Simulation summary

rutile tin(IV) oxide (#136), Al-N pair (Al_Sn–N_O), charge -1, spin 1/2, about C2v symmetry, nucleus: Sn with 5 O at 2.07 to 2.09 Å and 1 N at 2.11 Å, 2.11 Å from the atom with the most spin, mean of 2 alike
functional: hybrid DFT (HSE06)
remark: the isotropic part lacks core polarization
A(¹¹⁹Sn) principal value (smallest in magnitude): 458 MHz
intermediate-magnitude principal value of the ¹¹⁹Sn hyperfine tensor: 464 MHz
A(¹¹⁹Sn) principal value (largest in magnitude): 495 MHz

elemental silicon, Sn-Cu pair (Sn_Si–Cu_i), charge 0, spin 1/2, about C2v symmetry, nucleus: Sn with 4 Si at 2.53 to 2.59 Å and 1 Cu at 2.77 Å, part of the defect, 2.77 Å from the atom with the most spin
functional: hybrid DFT (HSE06)
remark: probably depends on the cell's size; the isotropic part lacks core polarization
A(¹¹⁹Sn) principal value (smallest in magnitude): -241 MHz
intermediate-magnitude principal value of the ¹¹⁹Sn hyperfine tensor: -244 MHz
A(¹¹⁹Sn) principal value (largest in magnitude): -247 MHz

monoclinic hafnium(IV) oxide, Sn-Sr pair (Sn_Hf–Sr_Hf), charge -1, spin 1/2, about C1 symmetry, nucleus: Sn with 6 O at 1.99 to 2.14 Å, part of the defect, 2.78 Å from the atom with the most spin
functional: hybrid DFT (HSE06)
remark: this charge is never the stable one; the isotropic part lacks core polarization
A(¹¹⁹Sn) principal value (smallest in magnitude): 106 MHz
intermediate-magnitude principal value of the ¹¹⁹Sn hyperfine tensor: 109 MHz
A(¹¹⁹Sn) principal value (largest in magnitude): 122 MHz

zinc-blende SiGe (F-43m), Sn on Ge's site next to a vacancy of Si, an ordered alloy, charge +1, spin 1/2, about Cs symmetry, nucleus: Sn with 3 Si at 2.68 to 2.71 Å, part of the defect, 3.21 Å from the atom with the most spin
functional: hybrid DFT (HSE06)
remark: sensitive to the k-mesh; rough, as it's sensitive to the k-mesh; the isotropic part lacks core polarization
A(¹¹⁹Sn) principal value (smallest in magnitude): 196 MHz
intermediate-magnitude principal value of the ¹¹⁹Sn hyperfine tensor: 204 MHz
A(¹¹⁹Sn) principal value (largest in magnitude): 240 MHz